a-Al2O3 (7.2 OH/nm²), reaction WF6 → WF5* + F* at a full inhibitor layer of bis(dimethylamino)dimethylsilane (bound by SiMe2(NMe2)2 + H* → SiC4H12N* + C2H7N; 1.8 per nm²), 1.11 nm² cell, gas at 10 Pa | transition-state theory on HSE06-D3(BJ)//r2SCAN+rVV10 (remark: not checked against measurements; from a constrained structure, not a true saddle; one patch of a glass that a learned potential made; other bonds change too; the slab has a lower form; the top may be a constrained point on the way into the layer; with estimated vibrations) | Arrhenius activation energy E_a with the adsorbed state as initial state, T = 400 °C: 0.28 eV | log10 of the rate constant from the adsorbed state in s⁻¹ at 400 °C: 9.7 | log10 of the reaction probability at 400 °C: -3.8
amorphous Si3N4 with 4.3 NH2 and 4.3 NH per 100 Å² of surface, reaction N-H* + Ru(tmm)(CO)3 → N-Ru(CO)3(tmm·H)* (Ru(tmm)(CO)3 = tricarbonyl(trimethylenemethane)ruthenium) at a full inhibitor layer of butanal (bound by butanal → C4H8O*; 0.9 per nm²), 1.16 nm² cell, gas at 10 Pa | transition-state theory on optB88-vdW//r2SCAN+rVV10 (remark: not checked against measurements; from a constrained structure, not a true saddle; its edge-sharing tetrahedra may be unusually reactive; one patch of a glass that a learned potential made; the slab has a lower form; the true top may be higher; with estimated vibrations) | Arrhenius activation energy E_a with the adsorbed state as initial state, T = 250 °C: 0.89 eV | log10 of the rate constant from the adsorbed state in s⁻¹ at 250 °C: 4.6 | log10 of the rate constant of the reverse reaction in s⁻¹ at 250 °C: 7.6 | log10(r_fwd / s⁻¹) per site at 250 °C, reverse reaction neglected: -1.1
methylated amorphous SiO2 with 2.8 Si-CH3/nm² and 1.4 OH/nm² (model of SiOCH), reaction O-H* + MoCl5 → O-MoCl4* + HCl, 1.45 nm² cell, gas at 10 Pa | transition-state theory on r2SCAN+rVV10 (remark: this method missed its lab check on sticking probabilities; one patch of a glass that a learned potential made; the slab may have a lower form) | Arrhenius activation energy E_a with the adsorbed state as initial state, T = 250 °C: 0.51 eV | log₁₀ of the Arrhenius prefactor for the surface reaction starting from the adsorbed state, in s⁻¹, at 250 °C: 12.4 | log10 of the rate constant from the adsorbed state in s⁻¹ at 250 °C: 7.5 | log10 of the rate constant of the reverse reaction in s⁻¹ at 250 °C: 7.1 | log10 of the reaction probability at 250 °C: -3.3
bare (0001) face of ruthenium, reaction [C2F3O2]* + Ru(tmm)(CO)3 → [C2F3O2]Ru(tmm)(CO)2* + CO (Ru(tmm)(CO)3 = tricarbonyl(trimethylenemethane)ruthenium) at a full inhibitor layer of CF3COOH (bound by CF3COOH → C2O2F3* + ½ H2; 6.3 per nm²), 1.57 nm² cell, gas at 10 Pa | transition-state theory on r2SCAN+rVV10 (remark: not checked against measurements; a higher saddle may lie on the way; a spectator ligand has slipped on or left its metal; with estimated vibrations) | Arrhenius activation energy E_a with the adsorbed state as initial state, T = 250 °C: 3.00 eV | log₁₀ of the Arrhenius prefactor for the surface reaction starting from the adsorbed state, in s⁻¹, at 250 °C: 12.5 | log10 of the rate constant from the adsorbed state in s⁻¹ at 250 °C: -16.5 | log10 of the rate constant of the reverse reaction in s⁻¹ at 250 °C: 7.9 | log10 of the reaction probability at 250 °C: -31.6
TiN(100) (clean surface), reaction Mo(C6H6)2 → C12H11Mo* + H* (by C-H scission, on the surface's metal atoms), 1.16 nm² cell, gas at 10 Pa | transition-state theory on r2SCAN+rVV10 (remark: this method missed its lab check on sticking probabilities) | Arrhenius activation energy E_a with the adsorbed state as initial state, T = 250 °C: 1.10 eV | log₁₀ of the Arrhenius prefactor for the surface reaction starting from the adsorbed state, in s⁻¹, at 250 °C: 12.4 | log10 of the rate constant from the adsorbed state in s⁻¹ at 250 °C: 1.7
bare (111) face of platinum, reaction HfCl4 → HfCl3* + Cl* at a full inhibitor layer of (dimethylamino)trimethylsilane (bound by SiMe3(NMe2) → SiC5H14N* + ½ H2; 1.8 per nm²), less one molecule per cell,, 1.67 nm² cell, gas at 10 Pa | transition-state theory on optB88-vdW//r2SCAN+rVV10 (remark: not checked against measurements; an unconfirmed saddle; with estimated vibrations) | Arrhenius activation energy E_a with the adsorbed state as initial state, T = 250 °C: 0.42 eV | log10 of the rate constant from the adsorbed state in s⁻¹ at 250 °C: 9.0 | log10 of the rate constant of the reverse reaction in s⁻¹ at 250 °C: 10.4 | log10(r_fwd / s⁻¹) per site at 250 °C, reverse reaction neglected: 4.1
Cu2O(100) with 5.6 bridging OH per nm² (a model of copper's native oxide), reaction HfI4 → HfI3* + I* (with one of the surface's OH pulled off it and onto the Hf in the product's settled form), 1.43 nm² cell, gas at 10 Pa | transition-state theory on optB88-vdW//r2SCAN+rVV10 (remark: r2SCAN+rVV10 missed its lab check on sticking probabilities; a lower path may exist; includes a rearrangement of the surface; the saddle covers only part of the step) | Arrhenius activation energy E_a with the adsorbed state as initial state, T = 250 °C: 0.46 eV | log10 of the rate constant from the adsorbed state in s⁻¹ at 250 °C: 8.0
a-HfO2 (6.7 OH/nm²), reaction O-H* + InMe3 → O-InMe2* + CH4 (InMe3 = trimethylindium), 1.19 nm² cell, gas at 10 Pa | transition-state theory on r2SCAN+rVV10 (remark: this method missed its lab check on sticking probabilities; one patch of a glass that a learned potential made) | Arrhenius activation energy E_a with the adsorbed state as initial state, T = 250 °C: 0.33 eV | log₁₀ of the Arrhenius prefactor for the surface reaction starting from the adsorbed state, in s⁻¹, at 250 °C: 12.5 | log10 of the rate constant from the adsorbed state in s⁻¹ at 250 °C: 9.4 | log10 of the rate constant of the reverse reaction in s⁻¹ at 250 °C: 0.4 | log10 of the reaction probability at 250 °C: 0.0
bare (110) face of molybdenum, reaction MoO2Br2 → MoO2Br* + Br* at a full inhibitor layer of bis(dimethylamino)dimethylsilane (bound by SiMe2(NMe2)2 → SiC6H17N2* + ½ H2; 2.0 per nm²), 1.54 nm² cell, gas at 10 Pa | transition-state theory on rev-vdW-DF2//r2SCAN+rVV10 (remark: not checked against measurements; from a constrained structure, not a true saddle; the adsorbed precursor is ionized, so this holds only at about one per cell; the inhibitors move aside, over an unknown barrier; the rate leaves out the wait in a deeper state, so may be far too fast; the top may be a constrained point on the way into the layer; with estimated vibrations) | Arrhenius activation energy E_a with the adsorbed state as initial state, T = 400 °C: 0.37 eV | log10 of the rate constant from the adsorbed state in s⁻¹ at 400 °C: 9.6
bare W(110), reaction HfCp(NMe2)3 → C11H22HfN3* + H* (by C-H scission; HfCp(NMe2)3 = (cyclopentadienyl)tris(dimethylamido)hafnium) at a full inhibitor layer of benzaldehyde (bound by benzaldehyde → C7H5O* + ½ H2; 2.0 per nm²), less one molecule per cell,, 1.48 nm² cell, gas at 10 Pa | transition-state theory on optB88-vdW//r2SCAN+rVV10 (remark: not checked against measurements; an unconfirmed saddle; with estimated vibrations) | Arrhenius activation energy E_a with the adsorbed state as initial state, T = 250 °C: 0.43 eV | log10 of the rate constant from the adsorbed state in s⁻¹ at 250 °C: 9.0 | log10 of the rate constant of the reverse reaction in s⁻¹ at 250 °C: 4.1 | log10 of the reaction probability at 250 °C: 0.0
hydroxylated monoclinic ZrO2(-111), with 4.5 bridging OH per nm², reaction Ru(dmbd)(CO)3 → Ru(dmbd)(CO)2* + CO (Ru(dmbd)(CO)3 = tricarbonyl(2,3-dimethylbutadiene)ruthenium), 1.33 nm² cell, gas at 10 Pa | transition-state theory on r2SCAN+rVV10 (remark: this method missed its lab check on sticking probabilities) | Arrhenius activation energy E_a with the adsorbed state as initial state, T = 250 °C: 1.38 eV | log₁₀ of the Arrhenius prefactor for the surface reaction starting from the adsorbed state, in s⁻¹, at 250 °C: 12.0 | log10 of the rate constant from the adsorbed state in s⁻¹ at 250 °C: -1.3 | log10 of the rate constant of the reverse reaction in s⁻¹ at 250 °C: 10.8 | log10 of the reaction probability at 250 °C: -11.2
bare (111) face of copper, reaction RuO4 → RuO3* + O* at a full inhibitor layer of 3-hexyne (bound by hexyne → C6H9* + ½ H2; 2.7 per nm²), 1.48 nm² cell, gas at 10 Pa | transition-state theory on r2SCAN+rVV10 (remark: not checked against measurements; the inhibitors move aside, over an unknown barrier; with estimated vibrations) | Arrhenius activation energy E_a with the adsorbed state as initial state, T = 250 °C: 0.56 eV | log₁₀ of the Arrhenius prefactor for the surface reaction starting from the adsorbed state, in s⁻¹, at 250 °C: 13.2 | log10 of the rate constant from the adsorbed state in s⁻¹ at 250 °C: 7.8 | log10 of the rate constant of the reverse reaction in s⁻¹ at 250 °C: 10.4 | log10(r_fwd / s⁻¹) per site at 250 °C, reverse reaction neglected: 4.3
a-Ta2O5 (4.7 OH/nm²), reaction Ru(chd)(CO)3 → Ru(chd)(CO)2* + CO (Ru(chd)(CO)3 = tricarbonyl(1,3-cyclohexadiene)ruthenium), 1.27 nm² cell, gas at 10 Pa | transition-state theory on rev-vdW-DF2//r2SCAN+rVV10 (remark: this method missed its lab check on sticking probabilities; a lower path may exist; one patch of a glass that a learned potential made; the slab has a lower form) | Arrhenius activation energy E_a with the adsorbed state as initial state, T = 250 °C: 1.59 eV | log10 of the rate constant from the adsorbed state in s⁻¹ at 250 °C: -2.2 | log10 of the rate constant of the reverse reaction in s⁻¹ at 250 °C: 10.4 | log10 of the reaction probability at 250 °C: -12.5
a-TiO2 (4.1 OH/nm²), reaction O-H* + Ru(tmm)(CO)3 → O-Ru(CO)3(tmm·H)* (Ru(tmm)(CO)3 = tricarbonyl(trimethylenemethane)ruthenium) at a full inhibitor layer of acetylacetone (enol) (bound by Hacac + OH* → C5H7O2* + H2O; 2.0 per nm²), less one molecule per cell,, 1.46 nm² cell, gas at 10 Pa | transition-state theory on r2SCAN+rVV10 (remark: not checked against measurements; one patch of a glass that a learned potential made; with estimated vibrations) | Arrhenius activation energy E_a with the adsorbed state as initial state, T = 250 °C: 1.07 eV | log₁₀ of the Arrhenius prefactor for the surface reaction starting from the adsorbed state, in s⁻¹, at 250 °C: 12.7 | log10 of the rate constant from the adsorbed state in s⁻¹ at 250 °C: 2.4 | log10 of the rate constant of the reverse reaction in s⁻¹ at 250 °C: 5.6 | log10(r_fwd / s⁻¹) per site at 250 °C, reverse reaction neglected: -4.4
Si(100)-(2×1), with one Cl on each dimer atom, reaction Cl* + Si2H6 → H* + SiH2(SiH3)Cl, 1.18 nm² cell, gas at 10 Pa | transition-state theory on ωB97M-V//r2SCAN+rVV10 (remark: r2SCAN+rVV10 missed its lab check on sticking probabilities; a lower, reacted state exists) | Arrhenius activation energy E_a with the adsorbed state as initial state, T = 250 °C: 1.51 eV | log10 of the rate constant from the adsorbed state in s⁻¹ at 250 °C: -3.4 | log10 of the rate constant of the reverse reaction in s⁻¹ at 250 °C: -1.1 | log10 of the reaction probability at 250 °C: -16.6